First-principles data

According to r²SCAN, BaCa2Ag4 (space group Immm) has a (ρλ)_max (worst transport axis) of 27.1 ×10⁻¹⁶ Ω m².
According to r²SCAN, Zr3Fe7ZnAl (space group R3m) has a (ρλ)_max (worst transport axis) of 68.4 ×10⁻¹⁶ Ω m².
At the r²SCAN level, La$_{6}$Ir$_{2}$C (space group P2$_{1}$/c) shows a (ρλ)_max (worst transport axis) of 40.1 ×10⁻¹⁶ Ω m².
According to r²SCAN+rVV10, KEuGeS4 (space group P21) has a (ρλ)_max (worst transport axis) of 405 ×10⁻¹⁶ Ω m² and a spin polarization of the current of 99 %.
According to r²SCAN, Nb5GeB2 (space group I4/mcm) has a (ρλ)_max (worst transport axis) of 22.9 ×10⁻¹⁶ Ω m².
According to r²SCAN, SrMgRh (space group Pnma) has a (ρλ)_max (worst transport axis) of 28.7 ×10⁻¹⁶ Ω m².
According to r²SCAN, RhPt$_{2}$Al$_{3}$ (space group P4/mmm) has a (ρλ)_max (worst transport axis) of 11.5 ×10⁻¹⁶ Ω m².
At the r²SCAN level, NbAuZn (space group I4mm) shows a (ρλ)_max (worst transport axis) of 20.8 ×10⁻¹⁶ Ω m².
According to r²SCAN, BaCu$_{2}$Sb$_{2}$ (space group C2/m) has a (ρλ)_max (worst transport axis) of 59.2 ×10⁻¹⁶ Ω m².
At the r²SCAN+U level, Li$_{4}$MnAlO$_{6}$ (space group C2) shows a (ρλ)_max (worst transport axis) of 69.7 ×10⁻¹⁶ Ω m² and a spin polarization of the current of 100 %.
According to r²SCAN+rVV10, Pd$_{2}$PtBi$_{6}$ (space group P$\bar{3}$1m) has a (ρλ)_max (worst transport axis) of 18.3 ×10⁻¹⁶ Ω m².
At the r²SCAN level, Zr$_{2}$Zn$_{3}$Sn (space group Fmmm) shows a (ρλ)_max (worst transport axis) of 43.0 ×10⁻¹⁶ Ω m².
At the r²SCAN level, AgIn$_{2}$Ga$_{2}$ (space group P4/mbm) shows a (ρλ)_max (worst transport axis) of 11.5 ×10⁻¹⁶ Ω m².
At the r²SCAN level, Sc$_{3}$Ni$_{3}$Zn$_{8}$ (space group Immm) shows a (ρλ)_max (worst transport axis) of 23.5 ×10⁻¹⁶ Ω m².
According to r²SCAN, Sc$_{5}$RuAl$_{2}$ (space group Pbam) has a (ρλ)_max (worst transport axis) of 32.7 ×10⁻¹⁶ Ω m².
According to r²SCAN, Fe$_{4}$Rh$_{3}$Pt (space group Pmma) has a (ρλ)_max (worst transport axis) of 15.6 ×10⁻¹⁶ Ω m² and a spin polarization of the current of 66 %.
According to r²SCAN, La$_{3}$Co$_{2}$(CN)$_{2}$N (space group I4/mmm) has a (ρλ)_max (worst transport axis) of 55.3 ×10⁻¹⁶ Ω m².
According to r²SCAN, Ca$_{6}$Pt$_{2}$Au (space group Immm) has a (ρλ)_max (worst transport axis) of 30.0 ×10⁻¹⁶ Ω m².
At the r²SCAN level, Nb2Mo4Al3C3 (space group C2/c) shows a (ρλ)_max (worst transport axis) of 27.0 ×10⁻¹⁶ Ω m².
According to r²SCAN, dichromium nitride (Cr$_{2}$N) (space group Pbcn) has a (ρλ)_max (worst transport axis) of 113 ×10⁻¹⁶ Ω m².
According to r²SCAN, Ba$_{3}$Al$_{2}$Ge$_{4}$ (space group C2/m) has a (ρλ)_max (worst transport axis) of 58.5 ×10⁻¹⁶ Ω m².
According to r²SCAN, TiAu (space group P4/mmm) has a (ρλ)_max (worst transport axis) of 9.46 ×10⁻¹⁶ Ω m².
At the r²SCAN+rVV10 level, RuIrSb$_{6}$ (space group C2/m) shows a (ρλ)_max (worst transport axis) of 42.3 ×10⁻¹⁶ Ω m².
According to r²SCAN, LaPtZn$_{2}$ (space group Cmcm) has a (ρλ)_max (worst transport axis) of 27.1 ×10⁻¹⁶ Ω m².